Simulation summary

* CuMnBiSe3 (space group P21/m), (010) surface, 7.8 Å film: HSE06 (remark: not the ground state) largest single-site spin moment (m_max) 4.514 Bohr magnetons
* CrN4NbTi2 (space group R3m), neutral native nitrogen interstitial (N_i), 32-site supercell: HSE06 largest single-site spin moment (m_max) 2.459 Bohr magnetons
* F6MnPt (space group R-3): HSE06 (remark: not the ground state) largest single-site spin moment (m_max) 4.583 Bohr magnetons
* Pt2Se8SnV (space group C2/m), nanosheet, 2-layer-thick film: HSE06 largest single-site spin moment (m_max) 1.359 Bohr magnetons